Calculated properties

Compound  Symmetry  System  Method  Remark  Result
ZnTe  F-43m  Na on Zn's site  HSE06  -  Na–Te nearest-neighbour bond length for charge 0 2.82 Å; displacement of Na from the lattice site in charge state 0 0.21 Å
trigonal tellurium  -  interstitial sodium  DD-RSH-CAM  -  Na–Te nearest-neighbour bond length for charge +1 2.95 Å
monoclinic arsenic(III) telluride  -  interstitial sodium  DD-RSH-CAM  this charge state isn't settled  Na–Te nearest-neighbour bond length for charge +1 2.98 Å; Na–As nearest-neighbour bond length for charge -1 2.76 Å
rhombohedral antimony tritelluride  -  substitutional sodium impurity at the antimony site  HSE06  -  Na–Te nearest-neighbour bond length for charge -2 3.11 Å; displacement of Na from the lattice site in charge state -2 0.02 Å